{"formula": "wurtzite GaN", "sg": "P63mc", "case": "Sb on Ga's site, charge +1, spin 1/2, about C3v symmetry", "xc": "DD-PBE0 on HSE06 geometries", "total spin population on the Ga atoms [electrons]": 0.07, "total spin population on the N atoms [electrons]": 0.74, "total spin population on the Sb atoms [electrons]": 0.19}
{"formula": "InGaZnO4", "sg": "#10", "case": "W substituting for In complexed with an In vacancy defect, q = +1, S = 1/2, roughly C1 symmetry, In position (6-fold O coordination, d_avg = 2.19 Å) plus In position (6-fold O coordination, d_avg = 2.19 Å), row-type Ga/Zn arrangement", "xc": "DD-PBE0 on HSE06 geometries", "total spin population on the Ga atoms [electrons]": 0.00, "total spin population on the In atoms [electrons]": -0.01, "total spin population on the O atoms [electrons]": 1.00, "total spin population on the W atoms [electrons]": 0.00, "total spin population on the Zn atoms [electrons]": 0.01}
{"formula": "beta-Ga2O3", "case": "Zn substituting for Ga, charge +1, spin 1, on the Ga site with 4 O at a mean 1.84 Å, about Cs symmetry", "xc": "hybrid DFT (HSE06)", "total spin population on the Ga atoms [electrons]": -0.04, "total spin population on the O atoms [electrons]": 2.04, "total spin population on the Zn atoms [electrons]": 0.01}